Calculated properties

* TiAsI (P3m1), atomically thin sheet, layer number N = 1: rev-vdW-DF2 cleaving energy 0.4 J/m2
* Si3GeSn2 (Imm2): r²SCAN harmonic mean of the directional hole effective masses 0.128 m_0